First-principles data

[AM05] A-type lutetium oxide (remark: doubtful: it includes the strain energy of another functional's geometry): formation enthalpy = -3.61 eV atom⁻¹ [lab value: Lu2O3 (cubic, Ia-3): formation enthalpy -1878.2 kJ/mol (298 K)]
[SevenNet-l3i5 (machine-learned potential)] HfMo2N4W (space group C2/m): lowest zone-centre optic mode frequency (negative when imaginary) = 37.20 cm^-1
[PET-OMat-S (machine-learned potential)] AlGa2N3 (space group P3m1), [1-100]–[0001] shear strain: +6.75%: E(ε) − E(0) = 16.46 meV per atom, shearing stress (τ) = 6.911 GPa
[LAK] AsFeMn (space group P-62m), (0001) biaxial strain, ε = +2%: calculated electronic band gap = 0.00 eV
[PBE] Fe2MnSi (space group R-3m), (11-20) biaxial strain, ε = +0.75% (remark: doubtful): length of lattice vector c = 9.770 Å, volumetric mass density = 7.330 g/cm³, mean distance to the closest neighbouring atom = 2.409 Å, shortest Mn–neighbor distance in the first coordination shell = 2.415 Å, maximum distance from Mn to its first-shell neighbors = 2.444 Å, out-of-plane strain ε_⊥ for the (11-20) orientation = -0.488 %
[PBE+U] O7PbV3 (space group P21/m): calculated gap between occupied and unoccupied bands at the sampled k-points (may overestimate the band gap, reported as 0 below 0.1 eV) = 0.98 eV
[MACE-MPA-0 (machine-learned potential)] ScZnInC2 (space group P-4m2): lowest zone-centre optic mode frequency (negative when imaginary) = 17.76 cm^-1
[PET-OMat-S+D3(BJ) (machine-learned potential)] PbSnAs2 (space group R3m) (remark: without LO-TO splitting): highest Γ-point phonon frequency = 238 cm^-1
[PBEsol] O6ScY3 (space group P3m1): effective mass of electrons = 1.19 m₀
[PBE+D3(BJ)] Ti3Se4Te2 (space group P-3m1), on the lattice of Ti3S4Te2: mean distance to the closest neighbouring atom = 2.578 Å, mean distance d_avg of the 3 nearest atoms from the Se site = 2.519 Å
[PBE] gahnite (zinc aluminate), (001) biaxial strain, ε = +3%: E(ε) − E(0) = 13.32 meV per atom, direction-averaged in-plane stress σ_ip (positive for tension) = 7.261 GPa
[PET-OMat-S (machine-learned potential)] rock-salt niobium carbide, (001) biaxial strain, ε = -0.8%: lowest zone-centre optic mode frequency (negative when imaginary) = 467.5 cm^-1
[PET-OMat-S (machine-learned potential)] Co3In2Te2 (space group R-3m) (remark: without LO-TO splitting): highest Γ-point phonon frequency = 314 cm^-1
[PBEsol] MgAs2O6 (space group Cmmm) (remark: doubtful: the gap is so narrow that the bands may be inverted): orientationally averaged effective hole mass (harmonic average) = 1.762 m₀
[PBE+D3(BJ)] Ge2SSe3 (space group P3m1): atomic volume = 21.6 Å3/atom
[PBEsol] P2PtSn3 (space group P1): density of states N(E) averaged over approximately E_F ± 0.4 eV = 0.180 states/eV per atom
[PBE] CuO (cupric oxide) (space group P42/mmc), (001) biaxial strain, ε = +0.75%: out-of-plane strain ε_⊥ for the (001) orientation = -0.527 %
[PET-OMat-S (machine-learned potential)] LaTaP2Cl2 (space group R-3m), at 6 GPa: atomic volume = 21.3 Å3/atom
[PBE] Na2NiO2 (space group Cmc21) (remark: doubtful): static relative permittivity = 9.2
[SCAN] LuY (space group R-3m) (remark: doubtful: it includes the strain energy of another functional's geometry): energy relative to the P-6m2 phase = 42.38 meV per atom
[LDA] C4PtSi4Sn (space group R3m) (remark: doubtful: it includes the strain energy of another functional's geometry): formation enthalpy = -0.13 eV atom⁻¹
[r2SCAN] MoO6Re (space group P4/mmm), under 7.5 GPa pressure: atomic volume = 13.1 Å3/atom
[HSE06@PBE] In3GaSe4, sheet: E_vac − E_CBM = 3.93 eV
[PET-OMAD-S+D3(BJ) (machine-learned potential)] Ga3InS3Se (space group P3m1): compression modulus = 40 GPa